Computed values

DFT (PBEsol) predicts that Sc<sub>2</sub>ZrAs<sub>2</sub>Se<sub>2</sub> in Pmmm (+4.5% biaxial (010) strain at constant perpendicular cell length) has a density of electronic states g(E) within roughly 0.2 eV on either side of the Fermi level of 0.459 states/eV per atom, a strain energy of 57.19 meV per atom and a mean biaxial stress (tension positive) of 8.266 GPa.